4H-silicon carbide, N_{C}–Mg_{Si} complex, 4H polytype, charge -1, on the Si site with 4 C at 1.88 to 1.89 Å and the C site with 4 Si at 1.88 to 1.90 Å, atom: Si with 1 N at 1.82 Å and 3 C at 1.87 to 1.88 Å, 1.8 Å from the defect; r²SCAN ΔSCF (remark: such values missed their lab check; the frozen core may make Si's shifts 10 to 20% too large); Si 2p BE shift referenced to the same crystallographic site in the pristine host 0.26 eV; Si 2p core-level binding energy shift relative to the average over Si sites in the perfect crystal 0.25 eV; initial-state contribution to the Si 2p core-level shift relative to the same site in the perfect crystal 0.18 eV; core-hole screening component of the silicon 2p XPS chemical shift vs. the same crystallographic site in the defect-free crystal 0.08 eV